Calculated properties

r2SCAN run on RhIr4 (I4/m), (231) surface finished: work function Φ = 5.16 eV
r2SCAN+rVV10 run on SnLa2CaN (P4/mmm), (110) surface finished: work function Φ = 2.43 eV
r2SCAN run on ZnCuMg (Imma), (031) surface finished: work function Φ = 3.82 eV
r2SCAN+rVV10 run on Sc5Ru (C2/m), (100) surface finished: work function Φ = 3.18 eV